When Al2 O4 Sr1 (space group C2) is calculated with r²SCAN, the static dielectric constant ε$_0$ is 11.